Calculated properties

Calculations on Er on Ba's site in BaZr(BO3)2 in R-3 with r2SCAN with HSE06 band edges yield a number of unpaired electrons outside 4f shells in charge state +1 of 0.00, a number of unpaired electrons outside 4f shells in charge state 0 of 1 and a number of unpaired electrons outside 4f shells in charge state -1 of 0.00. With r2SCAN with HSE06 band edges, we obtain for a V_Te center in SrCuTeF in P4/nmm (in the growth limit that most favours this defect) (remark: further charges may be stable) a formation energy ΔEf with the Fermi level at the center of the bandgap of 2.45 eV. With r2SCAN, we obtain for the (10-14) face of SrZr(BO₃)₂ in R-3 (top layer O, then O and SrZrB₂O₂, from the bulk band edges) a CBM depth below vacuum of 1.69 eV. Calculations on Ba on Mg's site in BaMgTe2 in Pnma (in the growth that favours it most) with r2SCAN+rVV10 with HSE06 band edges yield a charge-state 0 formation energy (EF at the VB maximum) of 1.27 eV. Calculations on La on Al's site next to Ti on Al's site in alpha-Al2O3 in R-3c with HSE06 yield an association energy ((La_Al-Ti_Al)⁺³ from La_Al⁺² + Ti_Al⁺¹, positive if bound) of -0.28 eV, an association energy ((La_Al-Ti_Al)⁺² from La_Al⁺¹ + Ti_Al⁺¹, positive if bound) of 0.01 eV, an association energy ((La_Al-Ti_Al)⁺¹ from La_Al⁰ + Ti_Al⁺¹, positive if bound) of 0.33 eV, an association energy ((La_Al-Ti_Al)⁰ from La_Al⁰ + Ti_Al⁰, positive if bound) of 0.14 eV, an association energy ((La_Al-Ti_Al)⁻¹ from La_Al⁰ + Ti_Al⁻¹, positive if bound) of 0.24 eV and an association energy ((La_Al-Ti_Al)⁻² from La_Al⁰ + Ti_Al⁻¹ + e⁻, positive if bound) of 0.33 eV. With r2SCAN, we obtain for a random alloy of Y5Ge2.25Ga0.75 in P63/mcm a cell volume per atom of 25.5 A^3/atom. With r2SCAN+rVV10 with HSE06 band edges, we obtain for an As_S center in HfS₃ in P2₁/m (2e (0.03, 0.25, 0.83)) a (0/−1) CTL above the VBM of 1.32 eV and a (0/−1) CTL below the CBM of 0.65 eV. With r2SCAN, we obtain for the (010) face of CaNb₂O₃(PO₄)₂ in C2/c (top layer 2 O, then 2 O, from the bulk band edges) a CBM depth below vacuum of 5.45 eV. Calculations on an Al_Si center in ringwoodite (Mg₂SiO₄) with r2SCAN with HSE06 band edges (remark: further charges may be stable) yield a zero-phonon energy for electron capture at a centre of charge 0 of 4.98 eV, a Franck-Condon shift dFC for capture of an electron by a center of charge 0 of 1.37 eV, an average phonon energy for electron capture in charge state 0 of 69 meV, a lower-bound estimate of the Huang–Rhys parameter S for electron trapping in charge state 0 of 20.0, a classical CC-diagram barrier to nonradiative electron trapping by a defect of charge 0 of 2.36 eV and an emission maximum assuming radiative electron capture by a center of charge 0 of 3.61 eV. Calculations on As on Si's site next to As on Si's site in α-quartz SiO2 in P3221 with HSE06 yield an association energy ((As_Si-As_Si)⁺² from As_Si⁺¹ + As_Si⁺¹, positive if bound) of -1.12 eV. Calculations on BaLa2Te4 in Pnma with r2SCAN+rVV10 yield a distance between the nearest lanthanum and tellurium atoms of 3.14 angstrom and a distance between the nearest barium and tellurium atoms of 3.50 angstrom. Calculations on a V_Ta center in double perovskite Ba₂InTaO₆ with HSE06 (remark: further charges may be stable) yield a (+3/+2) CTL above the VBM of 0.97 eV, a (+3/+2) CTL below the CBM of 4.91 eV, a (+2/−1) CTL above the VBM of 1.61 eV, a (+2/−1) CTL below the CBM of 4.27 eV, a (−1/−5) CTL above the VBM of 2.13 eV and a (−1/−5) CTL below the CBM of 3.75 eV. Calculations on the (10-10) face of LaCrTeO₆ in P-31c (top layer Cr (out of CrTe), then a half-occupied layer of O, a half-occupied layer of O, Te (out of CrTe) and La₂O₄, from the bulk band edges) with r2SCAN+U yield a valence band maximum below the vacuum level of 5.82 eV. With r2SCAN+rVV10, we obtain for SbAtBr2 in C2/m an energy of exfoliation of 12.3 meV Å⁻², an energy cost per atom of exfoliating a layer of 69 meV atom⁻¹ and a depth of the monolayer valence band maximum below the vacuum level of 6.32 eV. With r2SCAN with HSE06 band edges, we obtain for a P_Si center in kesterite Ag₂ZnSiSe₄ a N_unpaired (q = +1) of 0.00, a N_unpaired (q = 0) of 1 and a N_unpaired (q = -1) of 0.00. With r2SCAN with HSE06 band edges, we obtain for interstitial Y in Y3AlO6 in Cmc21 (in the growth that favours it most) a charge-state +3 formation energy (EF at the VB maximum) of -6.20 eV, a charge-state +2 formation energy (EF at the VB maximum) of -1.84 eV, a charge-state +1 formation energy (EF at the VB maximum) of 2.93 eV, a charge-state 0 formation energy (EF at the VB maximum) of 8.05 eV and a charge-state -1 formation energy (EF at the VB maximum) of 13.67 eV. Calculations on the (101) face of cotunnite (PbCl₂) (top layer Cl, then Pb, from the bulk band edges) with HSE06 yield a valence band maximum below the vacuum level of 7.68 eV. With r2SCAN with HSE06 band edges, we obtain for F on S's site in Ag2GaAlS4 in I-4 (in the growth that favours it most) (remark: further charges may be stable) a charge-state +1 formation energy (EF at the VB maximum) of 0.38 eV and a charge-state -1 formation energy (EF at the VB maximum) of 3.88 eV. Calculations on an Oᵢ center in Ba₄RhSbO₈ in Cmmm (in the growth limit that most favours this defect) with r2SCAN with HSE06 band edges (remark: further charges may be stable) yield a formation energy ΔEf with the Fermi level at the center of the bandgap of 1.96 eV. Calculations on a Mo_Sm center in RbSmMo₂O₈ in Pbcn with r2SCAN with HSE06 band edges (remark: 4f levels left out) yield a (0/−1) CTL above the VBM of 5.01 eV and a (0/−1) CTL below the CBM of 0.10 eV. With r2SCAN+rVV10 with HSE06 band edges, we obtain for a V_Te center in K₂Te₃ in Pnma (4c site (0.24, 0.25, 0.79), most favorable growth conditions for this defect) (remark: further charges may be stable) a formation energy ΔEf with the Fermi level at the center of the bandgap of 0.70 eV. With r2SCAN, we obtain for a V_P⁰ center in ZnIn₂SnP₄ in I-42m (P-rich conditions) a formation energy of 2.29 eV. With r2SCAN, we obtain for the (110) surface of BaMn3O6 in C2/m (ending in BaO over 2 O) a surface energy σ of 0.76 J m⁻². With RPA+ on r2SCAN's orbitals, we obtain for Ge migration by the vacancy mechanism in SiC (4H, on Si's site, paired with a vacancy of Si, charge -2, unpaired electrons: 2) (remark: r2SCAN's gap at that k-point is only 0.39 eV in one structure, and the RPA is unsure at small gaps; The program warned of lost_moment; this method missed its lab check) a hopping barrier within the (0 0 1) plane of 3.04 eV.